At the MS2 level, Mg2SeTe (Cm) (Cm-type ordering) (remark: doubtful: it includes the strain energy of another functional's geometry) shows a total energy with respect to the P3m1-ordered phase of -3.852 meV/atom. According to SCAN, Nb3TiSi2Sn2 (P-3m1) (P-3m1 order with 20% unlike pairs) (remark: doubtful: it includes the strain energy of another functional's geometry) has a total energy with respect to the P3m1-ordered phase of 1.437 meV/atom. According to rev-vdW-DF2, WSSe (P-6m2) (P-6m2 atomic arrangement with 7% mixed pairs) has a total energy with respect to the P3m1-ordered phase of 0.860 meV/atom.